Simulation summary

Formula; Space group; Theory; Minimum distance from Ti to its nearest neighbors [angstrom]; Largest Ti–ligand distance in the first coordination shell [angstrom]
TiPtSTe₃; Pm, monoclinic; r2SCAN+D3(BJ); 2.387; 2.853